First-principles data

Task: estimate the r2SCAN+rVV10 result for MgSr2Te3 (Pnma, #62).
Answer: c-axis hole effective mass 0.62 m_0, a-axis hole effective mass 1.1 m_0 and b-axis hole effective mass 1.6 m_0

Task: estimate the r2SCAN+U result for NiHgBaF6 (P-31c, #163).
Answer: m* of holes parallel to the (001) plane 35 m_0

Task: estimate the r2SCAN+rVV10 result for Zr3TeI7 (P3m1, #156).
Answer: m* of holes parallel to the (001) plane 9.3 m_0 and c-axis hole effective mass 5.7 m_0

Q: What does r2SCAN+rVV10 give for SnLiBr3 (Cmc21, #36)?
A: The a-axis hole effective mass is 1.9 m_0, the c-axis hole effective mass is 3.2 m_0 and the b-axis hole effective mass is 3.3 m_0.

Task: estimate the r2SCAN+rVV10 result for K2Cs4SbAs (P-6m2, #187).
Answer: m* of holes parallel to the (001) plane 2.3 m_0 and c-axis hole effective mass 2.2 m_0

Task: estimate the r2SCAN+U result for Li4Fe2WTeO12 (P1).
Answer: m*h (6° off [1−10]) 1.3 m_0, m*h (5° off [110]) 10 m_0 and effective mass of holes at 4° to the ab-plane normal 37 m_0

Task: estimate the r2SCAN+rVV10 result for K2Y2ZrSe6 (C2/m).
Answer: b-axis hole effective mass 0.43 m_0, a-axis hole effective mass 0.48 m_0 and hole effective mass perpendicular to the ab plane 8.7 m_0

Task: estimate the r²SCAN result for FeLa6Ge2S14 (P3, #143).
Answer: c-axis hole effective mass 2.4 m_0

Q: What does r2SCAN+rVV10 give for C12H36Cl2P4W (I-42m, #121)?
A: The m* of holes parallel to the (001) plane is 23 m_0 and the c-axis hole effective mass is 18 m_0.

Task: estimate the r2SCAN+U result for VNiMg14O16 (Pmmm, #47).
Answer: a-axis hole effective mass 37 m_0 and c-axis hole effective mass 37 m_0

Task: estimate the r2SCAN+rVV10 result for AgYSrSe3 (Pnma, #62).
Answer: b-axis hole effective mass 0.62 m_0, a-axis hole effective mass 0.71 m_0 and c-axis hole effective mass 1.4 m_0

Q: What does r²SCAN give for IrBi6O12 (R-3, #148)?
A: The m* of holes parallel to the (001) plane is 2.4 m_0 and the c-axis hole effective mass is 2.7 m_0.

Q: What does r2SCAN+rVV10 give for InSr2S4 (P-1, #2)?
A: The effective mass of holes at 7° to the b-axis is 1.6 m_0 and the hole effective mass at 6 degrees from the crystallographic a direction is 2.3 m_0.

Task: estimate the r2SCAN+U result for NiBaF5 (Immm, #71).
Answer: a-axis hole effective mass 0.72 m_0 and b-axis hole effective mass 25 m_0

Task: estimate the r2SCAN+rVV10 result for Bi2K3Rb3 (P3m1, #156).
Answer: m* of holes parallel to the (001) plane 4.5 m_0 and c-axis hole effective mass 2.3 m_0

Task: estimate the r²SCAN result for Ge2Ta2O7 (Cmc21, #36).
Answer: a-axis hole effective mass 1.2 m_0, c-axis hole effective mass 3.0 m_0 and b-axis hole effective mass 29 m_0